DFT results

| Compound | Space group | Theory | Incompressibility [GPa] |
|---|---|---|---|
| AgCuIn2S4 | I-42m | N12 | 66 |
| CsKSnF6 | P312 | SevenNet-l3i5 (machine-learned potential) | 16 |